Computed values

- LaLuNb₂S₈ (space group I4̄): r2SCAN+D3(BJ)-ATM (remark: doubtful: it includes the strain energy of another functional's geometry) energy of mixing from LaNbS4 and LuNbS4 in the I41/a structure 10.35 meV/atom